Calculations on the (110) tetragonal HfMoO4 surface (#141) (slab thickness = 5.3 Å) with N12 yield an ionisation energy of 3.70 eV.

With PBEsol, we obtain for Cl substituting for Te (next to 2 Ba, 1 Ca and 3 Sr) in BaSr2CaTe4 (P2/m) (1 in 16) a substitutional energy of -0.50 eV.

Calculations on the (10-11) rhombohedral Ta5Nb2Ni6 surface (#166) (slab thickness = 4.2 Å) with PET-OMat-S (machine-learned potential) yield a γ_surf of 2.58 J/m^2.

With LDA, we obtain for the (010) surface of SrCF (C2/m) (8.1 Å film) an electron affinity (EA) of 1.47 eV.

With EV93, we obtain for the (100) tetragonal MgScZr surface (#107) (slab thickness = 8.0 Å) a computed band gap of 0.00 eV.

With PET-MAD-S 1.6 (machine-learned potential), we obtain for tetragonal Au10ZnAgSb2 (#139) a bulk modulus B of 99 GPa.

Calculations on a neutral missing Te atom (v_Te) in tetragonal Cs2TeCl4I2 (#87) (supercell of 36 atoms) with r2SCAN yield an average outward breathing displacement of the defect's nearest neighbours of -0.282 Å and a max. displacement of host atoms of 1.947 Å.

Calculations on orthorhombic Ba3CaMg (#63) with PBEsol yield a bulk modulus B of 12 GPa.

Calculations on the (10-10) hexagonal ZrCu2Sn surface (#194) (slab thickness = 11.1 Å) with r2SCAN yield a workfunction of 3.51 eV.

Calculations on RuNbO4 (P-421m) with PBEsol (remark: without LO-TO splitting) yield a highest phonon wavenumber at q = 0 (without LO–TO splitting) of 812 cm⁻¹.

Calculations on monoclinic Na3FeSiCO7 (#11) with PBEsol+DMFT (remark: not the ground state) yield a largest persistent d-electron local moment in the paramagnet of 4.732 μ_B and a highest instantaneous on-site magnetic moment of the d electrons of 4.756 μ_B.

With WC, we obtain for a Cr-on-Mn substitution (Cr_Mn) in β-MnO2 (1 out of 8) an electronic DOS in a window of about ±0.4 eV centered on the Fermi energy of 0.281 states/eV per atom, a spin polarization P close to the Fermi level of -19.32 %, a net spin magnetic moment per cell of 1.208 μ_B and a largest on-site spin moment of 2.484 μ_B.